Computed values

* amorphous gallium zinc oxide with an atomic Ga:Zn ratio of 1:2, Zn atom (bonded to 4 O; 3.77 Å from the defect) at an O vacancy with one H 2.8 Å away (charge -1; as H on metal; the missing O was bonded to 3 Ga; the metals nearest to the vacant site are Ga at 1.5 Å, Ga at 1.6 Å, Ga at 2.5 Å, Zn at 3.3 Å and Zn at 3.7 Å): HSE06 on r2SCAN geometries (remark: such values missed their lab check; a learned potential made the glass; metals trap two of the electrons, and in HSE06 such forms are almost never as stable as charge +1) C_Q(⁶⁷Zn) -14.6 MHz
* amorphous gallium zinc oxide with an atomic Ga:Zn ratio of 1:5, Zn atom (bonded to 4 O; 3.26 Å from the defect) at interstitial H (charge -1; as a hydroxyl; nearest metals Ga at 2.4 Å, Zn at 2.4 Å, Zn at 2.8 Å, Zn at 3.0 Å and Zn at 3.1 Å): HSE06 on r2SCAN geometries (remark: such values missed their lab check; a learned potential made the glass; metals trap two of the electrons, and in HSE06 such forms are almost never as stable as charge +1; includes a lasting rearrangement of the glass) C_Q(⁶⁷Zn) 20.7 MHz
* amorphous gallium zinc oxide with an atomic Ga:Zn ratio of 2:1, Zn atom (bonded to 5 O at 1.95 to 2.14 Å), pristine, quenched model 6: HSE06 on r2SCAN geometries (remark: such values missed their lab check; a learned potential made the glass) C_Q(⁶⁷Zn) 22.4 MHz
* amorphous In-Zn oxide (In:Zn = 1:5), Zn atom (bonded to 4 O; 2.33 Å from the defect) at an O vacancy (charge +2; the missing O was bonded to 4 Zn; nearest metals Zn at 2.2 Å, Zn at 2.2 Å, Zn at 2.3 Å, Zn at 2.6 Å and In at 2.9 Å): r2SCAN (remark: such values missed their lab check; a learned potential made the glass) C_Q(⁶⁷Zn) 24.0 MHz, EFG tensor asymmetry 0.69
* amorphous In-Ga-Zn oxide (In:Ga:Zn = 2:1:3), Zn atom (bonded to 4 O at 1.92 to 2.10 Å), defect-free, quenched sample 7: HSE06 on r2SCAN geometries (remark: such values missed their lab check; a learned potential made the glass) C_Q(⁶⁷Zn) 29.4 MHz
* amorphous In-Ga-Zn oxide (In:Ga:Zn = 1:3:6), Zn atom (bonded to 4 O; 3.52 Å from the defect) at interstitial H (charge +1; as a hydroxyl; nearest metals Zn at 2.2 Å, Zn at 2.4 Å, Ga at 2.4 Å, In at 2.7 Å and Zn at 2.8 Å): HSE06 on r2SCAN geometries (remark: such values missed their lab check; a learned potential made the glass) C_Q(⁶⁷Zn) -31.6 MHz
* amorphous indium zinc oxide with an atomic In:Zn ratio of 1:2, Zn atom (bonded to 4 O at 1.90 to 2.20 Å), pristine, quenched model 3: r2SCAN (remark: such values missed their lab check; a learned potential made the glass) C_Q(⁶⁷Zn) -26.1 MHz, EFG tensor asymmetry 0.84